{"formula": "A-lanthanum(III) oxide", "case": "germanium–yttrium complex (Ge_La–Y_La), charge 0, spin 1/2, about Cs symmetry, nucleus: La with 7 O at 2.38 to 2.78 Å, 3.93 Å from the atom with the most spin, mean of 2 alike", "xc": "HSE06", "remark": "this charge is never the stable one; the isotropic part lacks core polarization", "lanthanum-139 principal hyperfine constant closest to zero [MHz]": 7.19, "intermediate-magnitude principal value of the ¹³⁹La hyperfine tensor [MHz]": 7.41, "principal ¹³⁹La hyperfine coupling of largest magnitude [MHz]": 10.7}